O dangling bond (backed by one Si) with added OH near the interface of SiO2 on Si(001), 4.0 Å from interface 1 on the amorphous SiO$_{2}$ side / r²SCAN (remark: one site in one model; shallow levels aren't counted; a lower structure may be missing) / stable charge across the gap of Si 0.00 e